DFT results

According to r2SCAN, the point defect Ru(Fe) (site 1 of 4) in Mn₃Fe₄ in R3m (6.25% Ru substitution) (remark: not the ground state) has a spin polarization P close to the Fermi level of -57.44 %, a total spin magnetic moment of the cell of 89.1 μB and a maximum site-projected spin moment of 3.761 μB.

According to HSE03, a two-dimensional crystal of Hf₃TiS₄Se₄ in Cm (2 monolayers) has a calculated energy gap of 0.8 eV.

According to r2SCAN, the (110) surface plane of Ti₅NiGa₄ in P4/mmm (5.9 Å slab) has an electron work function of 4.1 eV.

According to MACE-MPA-0 (machine-learned potential), La₃MnInS₇ in P6₃ (remark: not the ground state) has an atomic volume of 24 Å^3/atom.

According to r2SCAN+D3(BJ)+SOC, the point defect Vac(V) (q = 0) (next to 4 Mo and 4 V) in V₃Mo in Fm3̄m (supercell of 32 atoms) has a DOS near EF (about ±0.4 eV) of 1.199 states/eV per atom.

At the r2SCAN+SOC level, a vanadium dopant on an aluminum site in Pt₃Al in I4/mcm (1/8 substitution) shows a DOS near EF (about ±0.4 eV) of 0.510 states/eV per atom.

At the r2SCAN+SOC level, the point defect Al(Cu) (q = 0) in Pt₄Cu₂Al₉ in P1̄ (supercell of 30 atoms) shows a DOS near EF (about ±0.4 eV) of 0.209 states/eV per atom.

At the r2SCAN level, CsRbNaYCl6 in F-43m (remark: doubtful: the cell and its end members may not have kept one structure) shows an alloy formation enthalpy from the Fm3̄m parent compounds Cs₂NaYCl₆ and Rb₂NaYCl₆ of 0.582 meV per atom.

At the r2SCAN+D3(BJ) level, a two-dimensional crystal of NbMoSe₃Te in Pmn2₁ (2 monolayers) shows a mean NN distance of 2.584 Å, an out-of-plane distance between the outermost atoms of 10.18 Å and an avg. interlayer spacing of 6.622 Å.

According to PET-OMat-S (machine-learned potential), AgHg₂AlS₄ in Ama2 has an atomic volume of 24 Å^3/atom.

According to r2SCAN, the point defect Pt(Co) in L12 VCo₃ (1/24 substitution) has an energy of substitution of -0.6 eV.

In experiments on Au5Sn (ζ′, hcp, R32), the formation enthalpy is -34.8 kJ/mol. According to TPSS, Au₅Sn in C2/m has a formation energy of -0.1 eV/atom.

According to HSE06, the point defect V(F) (q = 0) (7-fold site) in ordered Ba₀.₈Ca₀.₂F₂ in I4/m (supercell of 30 atoms) has an average nearest-neighbor outward relaxation at the defect site of -0.003 Å and a largest host-atom relaxation distance of 0.115 Å.

At the r2SCAN level, a neutral Sc vacancy in Sc3SiC in Pm-3m (40-atom cell) shows an average nearest-neighbor outward relaxation at the defect site of 0.054 Å and a largest host-atom relaxation distance of 0.165 Å.

According to PBEsol, a thin film exposing the (101̄0) face of Mg₅Cu (t_film ≈ 9 Å, surface ∥ parent {11-20}_hex, Zn replacing the outermost Mg) (remark: doubtful) has a DOS near EF (about ±0.2 eV) of 0.443 states/eV per atom.

At the r2SCAN level, the point defect Hg(Cd) in MgCdSeTe in R3m (1/16 substitution) shows an a-axis length of 4.430 Å, a lattice constant c of 21.76 Å, an avg. dopant–NN distance (4 neighbors) of 2.772 Å and a ΔV_atom/V_atom of 0.041 %.